formula & symmetry & functional & computed band gap [eV] \\
\hline
ordered Sr$_{0.5}$Ca$_{0.5}$PbO$_{3}$ & Pmn2$_{1}$, no. 31 & r2SCAN & 1.11 \\
NaAgF$_{4}$ (sodium silver fluoride) & I4/mcm, no. 140 & HSE06 & 3.39 \\